At the DD-PBE0 on HSE06 geometries level, O at an interstitial site in beta-Si3N4 (charge -1, spin 1/2, about Cs symmetry, nucleus: Si with 4 N at 1.72 to 1.74 Å, 2.82 Å from the atom with the most spin, mean of 2 alike) (remark: this charge is never the stable one; the isotropic part lacks core polarization) shows a ²⁹Si Fermi contact term of 2.46 MHz and a ²⁹Si dipolar hyperfine coupling T (A∥ = a_iso + 2T) of -0.82 MHz. According to LDA, Lu/Nb co-substituted Pca2₁ Hf0.5Zr0.5O2 (Lu on 12.5% of cation sites, Nb on 12.5% of cation sites) (σ = 0, Hf12Zr12Lu4Nb4O64 SQS (one configuration), monodomain, direction 1 = longest axis, direction 3 = +P defined from the fluorite structure) (remark: not checked against measurements) has a d33 of -3.0 pm/V, a d31 of -1.9 pm/V, a d32 of -2.2 pm/V, a d15 of -2.3 pm/V, a d24 of 9.1 pm/V and a d33,f (clamped film, along c) of -4.44 pm/V. At the r2SCAN level, an O atom (bonded to 1 Ga and 2 Zn; 2.87 Å from the defect) at interstitial H (charge -1; as H on metal; nearest metals Zn at 1.6 Å, Zn at 1.8 Å, Zn at 3.3 Å, Ga at 3.4 Å and Ga at 3.7 Å) in amorphous InGaZnO4 of low density (5.24 g/cm³) (remark: not checked against measurements; a learned potential made the glass; usually not the lowest form at this charge; without the cell's charged background, about 0.2 eV higher per unit of positive charge; with the core hole its sign may differ) shows an initial-state O 1s core-level binding energy shift relative to the O average in the defect-free film of -0.10 eV and an initial-state O 1s core-level binding energy shift relative to the same atom in the defect-free structure of 0.08 eV. At the LAK on r²SCAN geometries level, a Ga atom (bonded to 4 O at 1.84 to 1.90 Å) in amorphous Ga2O3 (defect-free, quenched sample 3) (remark: such values missed their lab check; a learned potential made the glass; the sign means little, as η is near 1) shows a gallium-71 quadrupolar coupling C_Q of 15.3 MHz. According to HSE06-D3//r²SCAN+rVV10, the NH3/amorphous SiO2 adsorption system, dried surface with strained, exposed silicon and 1.4 free OH per nm² (associative (non-dissociative) adsorption at 0.69 nm⁻²) (remark: the same calculation in r2SCAN+rVV10 missed its lab check; one small patch, and a learned potential made the glass; the surface is metastable, as it has a lower form) has an adsorbate binding energy E_b (more negative = stronger binding) of -1.54 eV. According to rev-vdW-DF2, the band of the antisymmetric N-C stretch of CH3 bonded to N (mixed with the skeletal bend at Al bonded to N and three O; one mode per cell) at the reacting site after the step SiMe3(NMe2) → SiMe3* + NMe2* on pristine (0001) facet of alpha-Al2O3 (1.4 nm² per periodic cell) (remark: not checked against measurements; the product may have lower forms) has an IR intensity per cell with the field normal to the surface of 0.0 km/mol. According to r²SCAN+rVV10//rev-vdW-DF2, Si2H6(a) → SiH3SiH2(a) + H(a) on the Ru(0001) surface with a preadsorbed oxygen density of 5.9 atoms/nm² (slab cell with a surface area of 1.02 nm²) (remark: not checked against measurements; an adsorbate has partly split; it may split as it lands) has an energy of reaction with all species adsorbed separately of 0.03 eV. According to r²SCAN+rVV10, the ligand transfer F* + BCl3 → Cl* + BFCl2, which hands Cl to the added Al atom (originally bonded to 5 F; already with 2 Cl in place of as many F) on α-AlF3(01-12) with one added AlF3 unit (1.92 nm² cell) (remark: other bonds change too; the product has a lower form) has a change in zero-point energy from the separated reactants to the separated products of 0.00 eV. According to DD-PBE0, a single N-for-O substitution in an amorphous oxide with cation composition In:Ga:Zn = 2:3:1 (remark: a learned potential made the glass; not checked against measurements, and a related check on crystals missed) has a spread (1σ) of the +1/-1 defect transition level over sites of 0.26 eV and a SD over sites of the (+1/-1) CTL above the VBM of 0.24 eV. According to PBEsol ΔSCF on HSE06 geometries, an added F atom (bonded to 1 Si at 1.59 Å; 1.1 Å into the amorphous SiO2 from the interface) at a Si dangling bond (backed by three C) with added F (charge 0; 0.3 Å into the amorphous SiO2 from the interface) in a stack of SiO2/4H-SiC(1-100) (remark: atoms' shifts narrowly missed their lab check; one small model of the interface) has a F 1s core-electron binding energy (CEBE) from the 4H-SiC VBM, with one-line calibration to experiment of 684.76 eV. At the rev-vdW-DF2 level, the elementary step SiF2* + * → SiF* + F* on NbSi2(10-12) with Si termination (remark: not checked against measurements) shows an energy of reaction with all species adsorbed separately of -0.26 eV. At the PBE0-D3(BJ)//ωB97X-D3(BJ) level, the dissociative (e,2e) reaction of gas-phase NbF5(AsH3) leading to neutral NbF4(AsH3) and the F⁺ ion (remark: not checked against measurements) shows a minimum energy thermochemically required for the reaction at 0 K of 22.62 eV.